DFT results

According to LDA, Tl2BaCd2O4 in C2/m (remark: doubtful: it includes the strain energy of another functional's geometry) has a formation energy of -1.33 eV per atom. According to PET-MAD-S 1.6 (machine-learned potential), KLiBe2Bi2 in P-3m1 has a formation energy of -0.16 eV per atom. At the LDA level, Ba2MgCd3Sb4 in C222 (remark: doubtful: it includes the strain energy of another functional's geometry) shows a formation energy of -0.56 eV per atom. At the r2SCAN+rVV10 level, Ba2ZnO3 in Immm shows a formation energy of -2.40 eV per atom.